tetragonal La1 Si1 Zn3 (space group I4mm) by MACE-MPA-0 (machine-learned potential) -> shear modulus (Hill average) 45.65 GPa, Young's modulus (Hill average) 113.9 GPa, elastic constant C11 131.4 GPa, elastic constant C12 32.12 GPa, elastic constant C13 58.72 GPa, elastic constant C33 115.2 GPa
tetragonal Ag1 Al1 Fe1 Ga1 Rh4 (space group I-4m2) by PET-OMat-S (machine-learned potential) -> shear modulus (Hill average) 65.00 GPa, Young's modulus (Hill average) 174.3 GPa, highest zone-centre vibration of the computed cell 316.0 cm⁻¹, energy of mixing from AgFeRh4Al2 and AgFeRh4Ga2 in the P4/mmm structure -0.716 meV/atom, Poisson's ratio (Hill average) 0.341, longitudinal speed of sound in a polycrystal 5.240 km/s
tetragonal As4 Ge1 Si1 Zn2 (space group I-4) by MACE-MPA-0+D3(BJ) (machine-learned potential) -> shear modulus (Hill average) 29.57 GPa, Young's modulus (Hill average) 78.38 GPa, elastic constant C11 102.8 GPa, elastic constant C12 63.81 GPa, elastic constant C13 62.80 GPa, elastic constant C33 90.85 GPa
tetragonal Ga1 Ni4 Pt4 (space group I4/mmm) by PET-OMat-S (machine-learned potential) -> shear modulus (Hill average) 75.92 GPa, Young's modulus (Hill average) 203.0 GPa, elastic constant C11 324.3 GPa, elastic constant C12 132.6 GPa, elastic constant C13 170.1 GPa, elastic constant C33 275.1 GPa
tetragonal As2 Pd7 Sc1 (space group I4/mmm) by PET-OMat-S (machine-learned potential) -> shear modulus (Hill average) 42.47 GPa, Young's modulus (Hill average) 115.3 GPa, elastic constant C11 179.8 GPa, elastic constant C12 107.8 GPa, elastic constant C13 117.8 GPa, elastic constant C33 171.8 GPa
monoclinic Cd5 S1 Se1 Te3 (space group Cm) by PET-MAD-S 1.6 (machine-learned potential) -> shear modulus (Hill average) 24.83 GPa, Young's modulus (Hill average) 63.80 GPa, highest zone-centre vibration of the computed cell 199.3 cm⁻¹, Poisson's ratio (Hill average) 0.285, longitudinal speed of sound in a polycrystal 3.472 km/s, transverse speed of sound in a polycrystal 1.905 km/s
trigonal Co3 Fe2 Ge1 (space group P-3m1) by PET-OMat-S (machine-learned potential) -> shear modulus (Hill average) 71.59 GPa, Young's modulus (Hill average) 188.0 GPa, elastic constant C11 294.7 GPa, elastic constant C12 118.2 GPa, elastic constant C13 92.28 GPa, elastic constant C33 316.6 GPa
monoclinic Eu1 S1 Se1 (space group Cm) by PET-OMat-S (machine-learned potential) -> shear modulus (Hill average) 17.40 GPa, Young's modulus (Hill average) 44.44 GPa, highest zone-centre vibration of the computed cell 384.3 cm⁻¹, energy of mixing from EuSe2 and EuS2 in the Immm structure 16.25 meV/atom, Poisson's ratio (Hill average) 0.277, longitudinal speed of sound in a polycrystal 3.203 km/s
GaAl4N5 (space group I-4) by PET-MAD-S 1.6+D3(BJ) (machine-learned potential) -> shear modulus (Hill average) 128.7 GPa, Young's modulus (Hill average) 317.2 GPa, elastic constant C11 335.6 GPa, elastic constant C12 107.8 GPa, elastic constant C13 148.9 GPa, elastic constant C33 296.0 GPa
tetragonal Al1 Bi2 In1 (space group I-42d) by PET-OMAD-S (machine-learned potential) -> shear modulus (Hill average) 17.40 GPa, Young's modulus (Hill average) 45.44 GPa, elastic constant C11 54.13 GPa, elastic constant C12 31.72 GPa, elastic constant C13 31.36 GPa, elastic constant C33 53.43 GPa
trigonal Ag1 Au1 In2 Ni1 (space group P3m1) by MACE-MPA-0 (machine-learned potential) -> shear modulus (Hill average) 20.34 GPa, Young's modulus (Hill average) 56.03 GPa, elastic constant C11 105.1 GPa, elastic constant C12 71.96 GPa, elastic constant C13 49.30 GPa, elastic constant C33 132.9 GPa
rhombohedral C7 Hf3 Ta4 (space group R-3m) by MACE-MPA-0 (machine-learned potential) -> shear modulus (Hill average) 219.5 GPa, Young's modulus (Hill average) 540.8 GPa, elastic constant C11 616.6 GPa, elastic constant C12 184.0 GPa, elastic constant C13 204.0 GPa, elastic constant C33 606.9 GPa